Calculated properties

According to r2SCAN+rVV10, Ta2VMoO6 (space group R3) (remark: doubtful: it includes the strain energy of another functional's geometry) has an energy of mixing from V3MoO6 and Ta3MoO6 in the R3 structure of -118.8 meV/atom.